{"formula": "Zr(cyclo[CCHCHCHCH])CpCl2 adsorbed on Si-terminated ZrSi2(021) (axes c < a < b)", "xc": "rev-vdW-DF2", "net Bader charge on the adsorbate [e]": -0.97, "work function change on adsorption (one adsorbate per 1.53 nm²) [eV]": -1.34, "highest harmonic wavenumber of the adsorbate [cm-1]": 3164}
{"formula": "α-cristobalite SiO2(101) surface with 4.9 single silanol groups per nm²", "case": "band of the antisymmetric Si-O stretch of O bonded to two Si (one mode per cell) at the reacting site after the step O-H* + SiMe3(NEt2) → O-SiMe2(NEt2)* + CH4, cell covering 1.6 square nanometres", "xc": "r2SCAN+rVV10", "remark": "not checked against measurements; the product may have lower forms", "infrared intensity (per cell, field normal to the surface) [km/mol]": 300}
{"formula": "gas-phase dissociative ionization e⁻ + W(O)Et4 → W(O)Et3⁺ + C2H5 + 2 e⁻", "xc": "r2SCAN-D4//ωB97X-D3(BJ)", "remark": "not checked against measurements", "thermochemical threshold energy at 0 K [eV]": 7.71}
{"formula": "tetragonal NbAs", "sg": "I41md, tetragonal", "case": "free-standing (001) slab, 2.95 nm thick,, asymmetric slab of 20 atomic layers, ordered N adlayer (8.3 atoms/nm²) on the Nb-terminated top surface", "xc": "PBEsol on rescaled r2SCAN geometries", "density of states at the Fermi level (per atom of the conductor) [states/(eV atom)]": 0.243}
{"formula": "H_i close to the Si(111)–Si3N4 boundary", "case": "4.1 Å into Si, measured from interface 2, 2 Si bonds (q = +1), 1 Si bonds (q = -1)", "xc": "HSE06 hybrid DFT", "remark": "one site in one model; its depth differs with its charge; this method missed its lab check", "effective correlation energy U (charge 0) [eV]": 0.10}
{"formula": "alpha-Al2O3", "sg": "R-3c, rhombohedral", "case": "rhodium-for-aluminum substitution (RhAl), spin-1/2 center with charge -1 and roughly C1 symmetry", "xc": "r2SCAN on HSE06 geometries", "net spin on all the Al atoms [electrons]": 0.00, "net spin on all the O atoms [electrons]": 0.23, "net spin on all the Rh atoms [electrons]": 0.77}
{"formula": "single Cl-for-O substitution in an amorphous oxide with cation composition In:Ga:Zn = 5:1:6", "case": "averaged over sites", "xc": "r2SCAN meta-GGA", "remark": "a learned potential made the glass; not checked against measurements; some of the neutral vacancies are shallow in r2SCAN, and may ionise in a larger cell", "Fermi level, counted upwards from the conduction band minimum, at which the ion takes two electrons and parts into a neutral O vacancy and a distant ion (charge +1) [eV]": 0.81}
{"formula": "cubic ordered Ga0.25Al0.75P", "sg": "P-43m, cubic", "case": "chromium interstitial (Cr_i), atomically ordered alloy", "xc": "HSE06 hybrid DFT", "remark": "a lower state may be missing; a less sure level; a charge may not be stable; this method missed its lab check on levels", "zero phonon line (electron capture at charge +2) [eV]": 2.15, "relaxation energy (electron capture at charge +2) [eV]": 0.16, "mean phonon energy (electron capture at charge +2) [meV]": 48, "lower bound on the Huang Rhys factor (electron capture at charge +2)": 3.4, "classical barrier to nonradiative capture (electron capture at charge +2) [eV]": 6.01, "emission peak if radiative (electron capture at charge +2) [eV]": 1.99}
{"formula": "H2 adsorbed on Ir(211) precovered with 2.2 (MeCp) per nm²", "case": "1.82 nm² cell", "xc": "RPBE//rev-vdW-DF2", "remark": "the same calculation in rev-vdW-DF2 missed its lab check on clean surfaces; it may split as it lands", "adsorption energy (negative if bound) [eV]": 0.01}
{"formula": "2H-WSe2", "case": "nitrogen–vacancy defect pair (NSe–VSe), 2H polytype, at the measured lattice, charge 0, C1 but nearly C3v symmetry, local vibrational mode: the highest of 3, mainly a stretch of W-N", "xc": "r2SCAN meta-GGA", "harmonic wavenumber [cm-1]": 704, "harmonic wavenumber (¹⁵N in place of ¹⁴N at the defect's N) [cm-1]": 681}
{"formula": "InGaZnO4 (amorphous)", "case": "O atom (bonded to 1 In and 2 Ga; 2.81 Å from the defect) at an O vacancy with one H 2.6 Å away (charge -1; as H on metal; the missing O was bonded to 1 In, 1 Ga and 1 Zn; the metals nearest to the vacant site are In at 1.5 Å, Ga at 1.6 Å, Ga at 2.6 Å, Ga at 3.5 Å and Ga at 3.6 Å)", "xc": "r2SCAN meta-GGA", "remark": "not checked against measurements; a learned potential made the glass; the structure isn't a minimum in HSE06; metals trap two of the electrons, and in HSE06 such forms are almost never as stable as charge +1; without the cell's charged background, about 0.2 eV higher per unit of positive charge; with the core hole its sign may differ", "initial-state O 1s binding-energy shift (relative to its element's mean in the defect-free film) [eV]": -0.18, "initial-state O 1s binding-energy shift (relative to the same atom without the defect) [eV]": -0.07}
{"formula": "amorphous oxide of Ga and Zn in the atomic ratio 5:1", "case": "Zn atom (bonded to 4 O at 1.94 to 2.06 Å), quenched, defect-free, sample ID 5", "xc": "r2SCAN meta-GGA", "remark": "such values missed their lab check; a learned potential made the glass", "quadrupole coupling C_Q of ⁶⁷Zn [MHz]": -14.4, "field-gradient asymmetry η": 0.67}
{"formula": "freestanding (-111)-oriented monoclinic HfO2 (P21/c) thin film with a thickness of 6 cation layers", "case": "adsorbate 2 H2O on each face, 2 Y on Hf site(s) and 1 O vacancy per 44 Å² surface cell, dopants in the second cation layer from a face", "xc": "LDA on r2SCAN+rVV10 geometries", "remark": "not checked against measurements; sensitive to the arrangement of H", "change on doping in the vacuum-level step (face near the dopants minus far face) [eV]": -0.08}
{"formula": "antipolar Pbca ZrO2:Al (Al on 12.5% of cation sites, compensating O vacancies on 3.12% of O sites), adjacent cation planes normal to b of the polar phase filled with dopant in turn", "case": "fully relaxed Zr28Al4O62 supercell", "xc": "HSE06 on r2SCAN+rVV10 geometries", "remark": "not checked against measurements; the polar phase is strongly distorted", "highest filled level relative to the polar Pca21 phase's (aligned at the anions) [eV]": 0.09, "lowest empty level relative to the polar Pca21 phase's (aligned at the anions) [eV]": -0.03}
{"formula": "initially clean InP(110) after adsorption of 4.1 I atoms per nm²", "case": "reaction I(g) → I(surface), simulation cell with a 1.47 nm² cross-section parallel to the surface", "xc": "rev-vdW-DF2//r2SCAN+rVV10", "remark": "r2SCAN+rVV10 missed its lab check on metals; a rebuilt layer, which a real surface needn't reach", "mean reaction energy (from zero up to this coverage) [eV]": -2.46}
{"formula": "Si-Si bond oxidation by H2O2 in water (silicon cluster model SiH2(SiH3)-SiH3)", "case": "microsolvated with 1 extra H2O, 1 mol·L⁻¹ etchant, oxidation in several steps", "xc": "r2SCAN-D4/SMD//B3LYP-D4", "remark": "this method missed its lab check", "Gibbs energy barrier at 25 °C (largest rise from the reactants or any minimum reached first) [kJ/mol]": 132.7, "log10 of the Eyring rate per bond in s⁻¹ (25 °C, 1 mol/L of etchant)": -10.5}